Within r2SCAN ΔSCF on r2SCAN+rVV10 geometries, a C atom (in C4H12N2Sn; bonded to 3 H and N; one of 4 alike) of the adsorbed product of the step O-H* + O-Sn(NMe2)3* → (O)2Sn(NMe2)2* + HNMe2 (earlier: Sn(NMe2)4 binds at O-H and loses NMe2 as HNMe2) on hydroxylated β-Ga2O3(010), with 5.8 terminal OH and 5.8 bridging OH per nm² (coverage 0.73 per nm²) (remark: not checked against measurements; the product may have lower forms) is found to have a core-level C 1s binding-energy shift (relative to C bonded to 3 H and N in gaseous Sn(NMe2)4) of -1.00 eV, an initial-state part of the C 1s shift (relative to C bonded to 3 H and N in gaseous Sn(NMe2)4) of -0.05 eV and a final-state (screening) part of the C 1s shift (relative to C bonded to 3 H and N in gaseous Sn(NMe2)4) of -0.95 eV. One He atom in a-GeO2 (at one cell's bottleneck, in a ring of 8 Ge and 8 O atoms, centred 2.24 Å from the nearest atom of the undisturbed glass, closest contact He to O 2.38 Å) was studied in PBE0-D3(BJ) on r2SCAN+rVV10 geometries (remark: not checked against measurements; a learned potential made the glass), where its barrier to permeation (highest point of the easiest path through the glass, relative to the free gas) equals 0.16 eV and its barrier to diffusion (highest point of the easiest path through the glass, relative to the lowest site) equals 0.21 eV. Within one-shot HSE06 on r2SCAN+rVV10 orbitals and geometries, a free-standing (100) film of 6 cation layers cut from monoclinic (P21/c) HfO2 (with 1 × (3 O replaced by 2 N) on each face per 27 Å² cell) (remark: not checked against measurements; the k-mesh can miss a band edge) is found to have an ionisation energy (mean of both faces) of 6.19 eV and an electron affinity (mean of both faces) of 2.48 eV. Al on B's site next to N on B's site in h-BN (P63/mmc) (at the measured lattice, charge +2) was studied in r2SCAN (remark: such values missed their lab check), where its initial-state N 1s binding-energy shift from the perfect crystal (one atom 3.0 Å from the defect's centre) equals 5.12 eV. Within r2SCAN+rVV10, a N3≡Ga• dangling bond near the SiO2/GaN(1-100) interface (0.7 Å into the GaN from interface 2, total charge 0, reaction: Ga• + HF → Ga-F + H) (remark: one path at one site in one model; an end point may not be fully relaxed; not checked against measurements) is found to have an energy of the initial state relative to the neutral dangling bond alone and HF in the gas of -0.26 eV, an energy of the final state relative to the neutral dangling bond alone and HF in the gas of 0.49 eV and a reaction energy from separated reactants to separated products of 0.58 eV. Within RPBE//rev-vdW-DF2, Ru(CH2CHCHCH2)(PhEt) adsorbed on Ru(10-15) precovered with 5.9 O per nm² (1.69 nm² cell, PhEt: ethylbenzene) (remark: the same calculation in rev-vdW-DF2 missed its lab check on clean surfaces; the layer rearranges into a higher form than its reference, and a lower one may exist; the search may have missed a lower arrangement of the layer) is found to have an adsorption energy (negative if bound) of -0.04 eV and a change in adsorption energy from the clean surface (positive if weaker) of 1.71 eV. gaseous Hf(OMe)4(PMe3)⁺ (doublet, cation of: tetramethoxo(trimethylphosphine)hafnium) was studied in ωB97X-D3(BJ), where its shortest Hf-O distance (center to ligand) equals 1.905 Å, its longest Hf-O distance (center to ligand) equals 1.957 Å, its Hf-P distance equals 2.993 Å, its smallest O-Hf-O angle equals 105 degrees, its largest O-Hf-O angle equals 113 degrees and its smallest O-Hf-P angle equals 65 degrees. Within HSE06 ΔSCF, a Si atom (bonded to 1 H at 1.59 Å and 3 Si at 2.33 to 2.34 Å; bonded to the added H; 8.4 Å into the Si from the other interface) at interstitial H (charge +1; 7.8 Å into the Si from the interface) in a stack of Al2O3-covered Si(001) (remark: atoms' shifts narrowly missed their lab check; one small model of the interface; the frozen core made Si's shifts 12% too large in test molecules) is found to have a core-level Si 2p binding-energy shift (relative to the same atom without the defect) of 1.13 eV. Within transition-state theory with Eckart tunneling on ωB97M-V//ωB97X-D3(BJ), the gas-phase reaction HfCp2Cl2 + cyclo[NHSiH2NHSiH2] → Hf(NHSiH2NHSiH2(cyclo[CHCHCHCHCH]))CpCl2 (second reactant: a molecular model of a silazane ring of two Si; surface modeled: silicon nitride) (remark: not checked against measurements; another of the model's groups binds in the highest saddle, which may lie too low; a structure keeps a stray imaginary mode; part of the path wasn't followed, so the barrier may be higher) is found to have a log10 of the rate constant in cm³ molecule⁻¹ s⁻¹ (100 °C, high-pressure limit) of -27.9, a log10 of the rate constant in cm³ molecule⁻¹ s⁻¹ (200 °C, high-pressure limit) of -25.5, a log10 of the rate constant in cm³ molecule⁻¹ s⁻¹ (300 °C, high-pressure limit) of -23.9 and a log10 of the rate constant in cm³ molecule⁻¹ s⁻¹ (400 °C, high-pressure limit) of -22.7. An O atom (neighbours Ga at 1.86 Å (which has 4 O), Ga at 1.90 Å (3 O), Ga at 1.92 Å (4 O); 2.38 Å from the defect) at an O vacancy holding one H (charge +1; as H on metal; the missing O was bonded to 2 Ga and 2 Zn; nearest metals Ga at 1.7 Å, Ga at 2.2 Å, Zn at 2.5 Å, Zn at 2.5 Å and Zn at 2.9 Å) in amorphous oxide of Ga and Zn in the atomic ratio 2:1 was studied in HSE06 ΔSCF on r2SCAN geometries (remark: not checked against measurements; a learned potential made the glass; without the cell's charged background, about 0.2 eV higher per unit of positive charge), where its core-level O 1s binding-energy shift (relative to its element's mean in the defect-free film) equals 0.38 eV. Within r2SCAN, a single Al impurity atom in amorphous BN with sp² bonding (lowest-energy site per supercell, averaged over supercells) (remark: not checked against measurements; the glass is a bond-switching model; charge or spin leaves the guest in some cells; an electronic state is unsure; a charge between them is left out, as it didn't stay on the guest; inside a band) is found to have a transition level above valence band (+3/+1) of -0.83 eV. One NO molecule in normal-density SiO2 continuous random network generated by bond switching (lowest-energy interstitial site of one cell, centre 3.2 Å from the nearest pristine host atom, shortest nonbonded contact O···O 3.16 Å, static configuration) was studied in r2SCAN+rVV10 (remark: the glass is a bond-switching model; the search can miss sites where the gas takes an electron or reacts), where its Bader charge of the molecule equals -0.01 e, its share of the free molecule's spin that stays on it equals 0.99, its bond length in the molecule equals 1.165 Å, its largest displacement of an atom of the glass equals 0.04 Å and its strain energy of the glass equals 0.00 eV.